Computed values

w-ZnO (stress-free, single domain) was studied in DFT (LDA), where its piezoelectric constant e33 equals 1.32 C m⁻², its piezoelectric constant e31 equals -0.69 C m⁻², its piezoelectric constant e15 equals -0.53 C m⁻² and its effective piezoelectric stress coefficient e31,f of a clamped film equals -1.37 C m⁻².
An O atom (bonded to 2 In, 1 Ga and 1 Zn; 3.65 Å from the defect) at interstitial H (charge +1; as a hydroxyl; nearest metals Zn at 2.5 Å, In at 2.6 Å, Ga at 2.9 Å, Zn at 2.9 Å and Zn at 3.1 Å) in amorphous InGaZnO4 (cooled at 3 K/ps) was studied in DFT-r2SCAN (remark: not checked against measurements; a learned potential made the glass; includes a lasting rearrangement of the glass; without the cell's charged background, about 0.2 eV higher per unit of positive charge; with the core hole its sign may differ), where its initial-state contribution to the O 1s binding energy shift from the average over O atoms in the defect-free film equals 0.26 eV and its initial-state contribution to the O 1s binding energy shift, referenced to the same atom with no defect present equals -0.04 eV.
H loss from adsorbed Mo(NH)Cl3 to give MoNCl3* and H* on β-Mo2N(001) with Mo/N termination was studied in rev-vdW-DF2, where its nitrogen-hydrogen distance in the activated complex (bond being broken) equals 1.43 Å, its imaginary frequency of the transition state (magnitude, rigid slab) equals 1345 1/cm, its net charge on the adsorbate at the saddle point (Bader partitioning) equals -1.42 e and its ZPE correction to the forward barrier equals -0.17 eV.
V_Ga in cubic GaAs (lowest formation energy configuration for each q) was studied in DFT-r2SCAN, where its relaxation volume in charge state -3 with the Fermi level at the valence band maximum equals -13.2 Å3, its trace of the relaxation volume tensor for q = -3, E_F at the CBM equals -66.4 Å3, its biaxial strain coefficient of the formation energy ((001) plane, tensile strain positive) in charge state -3, Fermi energy at the valence-band maximum equals 69 meV/% and its rate of change of formation energy with axial tensile strain, stress applied along [110] only, charge -3, electron chemical potential at the valence band maximum equals 34 meV/%.
Within DFT-HSE06, H_i in 3C-SiC (most stable configuration on the diffusion path) (remark: not checked against measurements) is found to have a minimum principal component of the elastic dipole tensor, charge state +1, Fermi level at the valence band maximum (positive for expansion) of -1.3 eV, an intermediate principal value of the elastic dipole tensor (positive = expansive) for charge state +1, Fermi level at the VBM of 4.1 eV and a largest principal value of the elastic dipole tensor in charge state +1 with the Fermi level at the VBM (positive for lattice expansion) of 5.1 eV.
Within HSE06 (partly with r²SCAN force constants) + T-matrix and Boltzmann transport, interstitial Cu in MgO (Fm-3m) (charge +1, no free-carrier scattering, 1e20 defects/cm³) (remark: the same calculation in r2SCAN missed its lab check on dopants that give free carriers; the defect's scattering is probably a little low; may not be converged in the phonon mesh; rough, as an atom is too loosely held to be harmonic) is found to have a phonon thermal conductivity at 200 K of 44.7 W/m·K, a phonon thermal conductivity at 400 K of 27.0 W/m·K and a phonon thermal conductivity at 600 K of 18.7 W/m·K.
gaseous Nb(O)Me⁻ (quartet, anion of: methyloxoniobium) was studied in ωB97X-D3(BJ) (remark: a ground state's spin is unsure), where its charge on the Nb atom from Hirshfeld population analysis (HPA) equals -0.03 e, its charge on the O atom from Hirshfeld population analysis (HPA) equals -0.55 e, its Hirshfeld charge on the CH₃ ligand equals -0.42 e, its Hirshfeld spin density on Nb equals 2.91, its Hirshfeld spin density on O equals -0.01 and its Hirshfeld spin population of the methyl group equals 0.10.
Within ωB97X-D3(BJ), gaseous PdF2 (name: palladium difluoride) (remark: a ground state's spin is unsure) is found to have a harm. freq. (mode 1/4, ascending) of 13 1/cm, a harm. freq. (mode 2/4, ascending) of 145 1/cm, a harm. freq. (mode 3/4, ascending) of 593 1/cm and a harm. freq. (mode 4/4, ascending) of 666 1/cm.
Within ωB97X-D3(BJ), the gas-phase oxidative addition MoCp2 + HI → MoHCp2I is found to have a change in entropy from reactants to products at 298 K and 1 bar of -173.3 J/(mol K) and a ΔZPE of reaction of 21.1 kJ/mol.
Au_i in β-Si3N4 (charge -2, spin 1/2, about Cs symmetry, nucleus: Si with 5 N at 1.73 to 2.05 Å, 3.58 Å from the atom with the most spin) was studied in r²SCAN on HSE06 geometries (remark: this charge is never the stable one; the isotropic part lacks core polarization), where its isotropic hyperfine constant a(²⁹Si) equals -15.7 MHz and its anisotropic part b of the silicon-29 hyperfine interaction (where A∥ = a + 2b) equals -2.52 MHz.
The mean spectrum of 8 random O atoms in amorphous In-Ga-Zn-O (In:Ga:Zn = 1:1:4) (pristine, quenched model 1, 1 eV broadening, energies calibrated against the measured ZnO peak) was studied in LAK with a full core hole on r²SCAN geometries (remark: not checked against measurements; a learned potential made the glass), where its O K-edge peak absorption cross section (single peak) equals 0.88 Mb.
Within LDA on r²SCAN+rVV10 geometries, the short-circuited Ir/PbTiO3/Ir heterostructure (tetragonal P4mm film, all layers (001)-oriented) (17 cation planes thick, ending in TiO2, fcc Ir strained to fit the film, abrupt single-domain model) (remark: the same calculation in HSE06 missed its lab check; carriers spilled into the film in r2SCAN+rVV10, so barriers and fields reflect a pinned band edge, not the interface) is found to have an electron barrier height for polarization directed away from the interface of 0.32 eV, a Schottky barrier for electrons Φ_Bn (P toward the contact) of -0.36 eV, a hole barrier Φ_h at the interface with negative bound polarization charge of 1.27 eV and a hole barrier height for polarization directed toward the interface of 1.96 eV.
Within RPBE + dilute-defect thermodynamics, tetragonal VAl3 (I4/mmm, tetragonal) (TiAl3-type (D0_22), 0.2 at.% V-rich) (remark: the same calculation in r2SCAN missed its lab check on diffusion in compounds; a lower path may exist) is found to have an effective activation energy for V interstitial-mediated diffusion in the basal plane at 300 °C (formation + migration) of 4.78 eV.
an antiparallel bilayer of HfSe2 on GaSe in AbbA BaC stacking (sites lettered from the bottom, anions in capitals, strained to a common lattice) was studied in rev-vdW-DF2 with spin-orbit coupling (remark: not checked against measurements), where its zone-center VBM energy with the top-side vacuum level set to zero equals -5.541 eV, its VBM weight on layer 1 from the bottom equals 0.00 %, its VBM weight on layer 2 from the bottom equals 100 %, its conduction band minimum at M relative to the top vacuum level equals -5.158 eV, its share of the CBM partial charge density in layer 1 from the bottom equals 1 % and its share of the CBM partial charge density in layer 2 from the bottom equals 99 %.
Within LC-ωPBE-D3(BJ)/SMD//B3LYP-D4, the aqueous cleavage of the Si-H bond of Si(OSiH3)(SiH3)(OH)-H (a cluster model of silicon with oxygen) by OH⁻ (3 further explicit waters, etchant at 1 mol/L, associative path) (remark: this method missed its lab check; in ωB97M-V/SMD it lies below a neighboring minimum, so is no barrier from that side) is found to have a relative Gibbs energy of the third transition state (hydrogen transfer, 25 °C, separated reactants = 0) of 15.9 kJ/mol.
Migration of the Ag interstitial in o-HfO2 (Pca21, orthorhombic) (path: the lowest for long-range travel along one line, charge +1) was studied in DFT-r2SCAN (remark: a rival form or path lies close; not checked against measurements), where its pressure derivative of the migration barrier, dE_m/dP equals 3.0 Å3, its strain derivative of the migration barrier for biaxial strain in the (001) plane (tensile positive) equals -122 meV/% and its strain derivative of the migration barrier for uniaxial stress along [100] (tensile strain positive) equals -97 meV/%.
the gas-phase EI fragmentation pathway CF3CHFCHF2 + e⁻ → [CF3CHF]⁺ + CHF2 + 2e⁻ (parent molecule: 1,1,1,2,3,3-hexafluoropropane) was studied in CCSD(T)//ωB97X-D3(BJ), where its thermodynamic threshold energy at 0 K equals 13.56 eV.
An O atom (bonded to 3 In and 1 Ga; 3.86 Å from the defect) at interstitial H (charge -1; as a hydroxyl; nearest metals Ga at 2.4 Å, In at 2.6 Å, In at 2.7 Å, In at 3.2 Å and In at 3.2 Å) in amorphous In-Ga-Zn-O (In:Ga:Zn = 2:2:1) was studied in DFT-r2SCAN (remark: not checked against measurements; a learned potential made the glass; metals trap two of the electrons, and in HSE06 such forms are almost never as stable as charge +1; includes a lasting rearrangement of the glass; without the cell's charged background, about 0.2 eV higher per unit of positive charge; with the core hole its sign may differ), where its initial-state contribution to the O 1s binding energy shift from the average over O atoms in the defect-free film equals -0.20 eV and its initial-state contribution to the O 1s binding energy shift, referenced to the same atom with no defect present equals -0.04 eV.
Within DFT-r2SCAN, Co_Al in cubic AlIr (Pm-3m, cubic) is found to have a relaxation volume V_rel calculated with a supercell of 216 lattice sites of -1.4 Å3, a distance from the point-defect atom to the closest iridium atom of 2.62 Å, a Bader net charge of the cobalt atom forming the defect of 0.52 e and an on-site magnetic moment of the Co point defect, component along the net moment of the supercell of 2.04 μ_B.
O-deficient, Y-doped monoclinic Hf0.5Zr0.5O2 (P21/c), 6.25% of cation sites holding Y and 1.56% of O sites empty for charge neutrality (Hf15Zr15Y2O63 SQS supercell, one configuration, matched to the polar phase's (001) plane at +1% biaxial strain, own lowest-energy orientation) was studied in r²SCAN+rVV10 (remark: not checked against measurements), where its mean static relative permittivity at constant strain equals 18.7, its static ε_zz at fixed strain, z along the film normal, the long axis along z and the twofold axis normal to z equals 15.9, its average high-frequency dielectric constant ε_∞ equals 4.67, its ε_min^S (static, smallest principal value) equals 15.6, its intermediate principal component of the static permittivity tensor (clamped) equals 20.0 and its highest principal static k value at fixed strain equals 20.5.
Within ωB97M-V//ωB97X-D3(BJ), gaseous CoCl(C2H4) (name: chloro(ethylene)cobalt) (remark: not checked against measurements) is found to have an adiabatic ionization energy of 8.20 eV.
polar orthorhombic (Pca21) ZrO2 with Y on 6.25% of the cation sites and compensating vacancies on 1.56% of the O sites, with the dopants filling adjacent cation planes in turn, normal to the polar phase's b axis (polarization flipped uniformly in a stress-free Zr30Y2O63 cell, Pbcm route with oxygen moving to the other side of the cation planes) was studied in DFT (LDA) (remark: not checked against measurements), where its polarization reversal barrier equals 133.7 meV per formula unit, its relative energy of the reversed state (initial state = 0, dopants not redistributed) equals -0.1 meV per formula unit and its spontaneous polarization P_s (half the switched charge along c) equals 66.4 μC/cm2.
B at the coincidence boundary between Mo (110) and TiN (001) (areal solute density 1/0.84 nm⁻², commensurate 12:10 surface cells, θ = 26.2°, ε(TiN) = -1.9%, -4.1%) was studied in RPBE (remark: not checked against measurements; an idealized interface, with no sites tried inside the TiN), where its E_seg,min (from a bulk Mo interstitial site, negative if bound) equals -3.69 eV.
the Si vacancy in the terminating Si layer of C49 ZrSi2(021) (surface atoms displaced to the lowest-energy structure found in the as-cut cell) was studied in DFT-PBEsol (remark: the same calculation in r2SCAN missed its lab check on pure metals' adatoms; uses lower magnetic states in which it wasn't relaxed), where its E_m (∥ [100]) equals 0.57 eV and its total activation energy of diffusion (E_form + E_mig) in the [100] direction, stoichiometric crystal at 300 °C equals 1.44 eV.